Simulation summary

formula  space group  case  method  remark  magnetic moment [μB/atom]  measured
intermetallic V3Al  Pm-3n, No. 223  ferromagnetic order  GGA-PBEsol  -  0.00  -
intermetallic PtNi3  Cmmm, No. 65  -  GGA-PBE  -  0.57  Ni0.75Pt0.25 (alloy): saturation moment per atom = 0.44 μB
rubidium vanadium chloride (RbVCl3)  P63/mmc, No. 194  -  GGA-PBEsol  -  0.60  -
calcium europium zinc germanide (CaEuZn3Ge6)  Cmcm, No. 63  -  PBE+U  -  0.00  -
BiFeVO5  P-1  -  r²SCAN  -  0.50  -
2H-barium manganite  P63/mmc, No. 194  under biaxial strain of +2% in the (10-10) plane  PBEsol+U  not the ground state  0.60  -
half-Heusler IrMnSb  -  -  PBEsol+SOC  -  1.02  saturation moment per atom = 1.27 μB (C1_b half-Heusler)
ordered Na0.5Li0.5Mn2S4  F-43m, No. 216  -  GGA-PBEsol  -  0.71  -
CoNiCuGa  F-43m  -  RPBE  -  0.36  -
intermetallic CaFeIn4  Cmcm, No. 63  -  GGA-PBE  -  0.00  -
gamma′-Ni3Al  Pm-3m  -  GGA-PBE  -  0.17  saturation moment per atom = 0.0575 μB (L12)
PbRuO2S  P4/mmm, No. 123  -  GGA-PBE  doubtful  0.05  -
Cs2MnFeS4  Imm2  -3% biaxial strain in the (001) plane, other dimensions held  GGA-PBE  not the ground state  0.53  -
MnS  R-3m  +1.6% uniaxial strain along [0001], other dimensions held  GGA-PBE  -  0.00  -
Nb2WVO8  Cmm2  -1.5% biaxial strain in the (001) plane  r²SCAN  -  0.24  -
bismuth ruthenium aluminum oxide (Bi2RuAlO6)  P4/mmm, No. 123  -  GGA-PBE  -  0.11  -
Fe3AsO7  R3m, No. 160  AFM, alternating (0001) planes  GGA-PBE  -  0.00  -
intermetallic CaMgMn2Bi4  Pmm2, No. 25  -  r²SCAN  -  0.00  -
LiMn3O2F6  P21/c, No. 14  -  r²SCAN  -  1.00  -
hafnium zirconium vanadium oxide (Hf2ZrVO8)  Cmmm, No. 65  under biaxial strain of -2.4% in the (001) plane  HSE  -  0.08  -
MnFe2Co4Ni5  Pmmm  -  GGA-PBEsol  -  1.34  -
VReS3Se  P3m1, No. 156  -  PBE+D3(BJ)  -  0.18  -
Heusler MnPd2Ge  Fm-3m  -  r²SCAN  -  1.06  saturation moment per atom = 0.8 μB (L2_1, additional phase present)
barium manganese germanide (Ba2Mn3Ge)  Pmc21, No. 26  -  GGA-PBE  -  0.00  -